Simulation summary

According to hybrid DFT (HSE06), Na3TeF [No. 221] ([111] axis strained by +3.6%, remaining dimensions unchanged) has a theoretical minimum direct band gap of 3.277 eV.
At the PBEsol+DMFT level, LaMn2Ga2C [P4/mmm] shows a largest long-lived d-shell local moment in the paramagnetic state of 1.771 Bohr magnetons, a largest instantaneous d-shell magnetic moment of 2.578 Bohr magnetons and a m*/m_band of 3.811.
According to DFT (LDA), NaKS [No. 194] (remark: doubtful: it relaxed to a cell whose proportions differ from the given one's by over 8%) has a ΔH_f of -1.28 eV per atom.
According to DFT (r2SCAN), B3AlP3As [No. 38] (at p = 4.5 GPa) has a volume per atom of 13.9 Å³ per atom.
According to rVV10, CuH2N [P-421m] has an average DOS within approximately ±0.2 eV of the Fermi level of 0.334 states/eV per atom.
At the DFT-PBEsol level, PtPd2Cs2Se4 [No. 69] (+1.5% (010) biaxial strain, out-of-plane dimension fixed) shows a theoretical minimum direct band gap of 1.195 eV.
According to optB88-vdW, RhAuTe2 [No. 166] has a volume per atom of 27.5 Å³ per atom.
According to DFT (LDA), Pb5SrSi2Cl4 [No. 12] (remark: doubtful: it includes the strain energy of another functional's geometry) has a ΔH_mix relative to Sr3SiCl2 (Immm) and Pb3SiCl2 (Immm) of -67.39 meV/atom.
According to HSEsol, Cu2AuSbS4 [No. 121] (-1% uniaxial strain parallel to [001]) (remark: doubtful) has a theoretical band-gap energy of 0.47 eV.
At the DFT-PBEsol level, Zn3CdSe2STe [No. 8] shows a volume per atom of 24.2 Å³ per atom.
When Mg3N2 (Mn2O3 type, Ia-3) is measured, the density is 2.712 g/cm³. According to DFT (r2SCAN), magnesium nitride [No. 167] has a D_calc of 2.804 g cm⁻³, an average nearest-neighbour interatomic distance of 2.089 angstrom, a length of lattice vector a of 5.386 angstrom, a c of 14.28 angstrom and a mean bond length at the Mg site for 4-fold coordination of 2.145 angstrom.
At the DFT (LDA) level, ZnPd2Y [No. 225] shows a ΔH_f of -0.79 eV per atom.
At the DFT-PBEsol level, PdTlRbF3Br [No. 6] (+2% (001) biaxial strain, out-of-plane dimension fixed) shows a mean electronic dielectric constant ε_∞ of 3.293 and a long-wavelength refractive index n_∞ averaged over polarisation directions of 1.815.
At the DFT (r2SCAN) level, silver thiophosphate [No. 31] (+1% (100) biaxial strain, out-of-plane dimension fixed) shows a ΔE vs. the undeformed cell of 1.511 meV/atom and a direction-averaged in-plane stress σ_ip (positive for tension) of 1.124 GPa.
At the EAM (force field) level, Al7Ag [No. 2] shows a volume per atom of 16.7 Å³ per atom.
According to GFN1-xTB (tight binding), SnGe5C2 [Cmm2] (at 6 GPa) (remark: doubtful: it relaxed to a cell whose proportions differ from the given one's by over 8%; without LO-TO splitting) has a top zone-centre optical mode of 646 1/cm.
According to DFT (r2SCAN), Al3Co5 [No. 229] has an average DOS within approximately ±0.2 eV of the Fermi level of 0.242 states/eV per atom, a spin polarization near E_F of 66.65 % and a max. atomic spin moment m_s of 2.196 Bohr magnetons.
At the SevenNet-0 (machine-learned potential) level, RhLi2O2F [No. 164] shows a volume per atom of 9.7 Å³ per atom.
According to DFT-PBEsol, InGa3AlSb5 [R3m] (-2% biaxial strain in the (0001) plane) has a ΔE vs. the undeformed cell of 8.357 meV/atom and a direction-averaged in-plane stress σ_ip (positive for tension) of -2.312 GPa.
At the PBEsol+DMFT level, Ti2Hf2CN [No. 65] shows a largest long-lived d-shell local moment in the paramagnetic state of 0.085 Bohr magnetons, a largest instantaneous d-shell magnetic moment of 1.563 Bohr magnetons and a m*/m_band of 1.123.
At the rigid-ion Morse (force field) level, LN-type zinc metatitanate (+0.8% uniaxial strain parallel to [1-100]) shows a volume per atom of 10.2 Å³ per atom.
At the DFT (r2SCAN) level, LiCo2P2 [I4/mmm] (on the lattice of MgCo2P2) shows a softest optical mode frequency at q = 0 (negative if unstable) of 218.7 1/cm.
At the DD-PBE0 level, Zn2CdS2Se [No. 21] shows a theoretical minimum direct band gap of 1.752 eV.
At the rVV10 level, LaIBr2 [No. 36] (remark: without LO-TO splitting) shows a top zone-centre optical mode of 159 1/cm.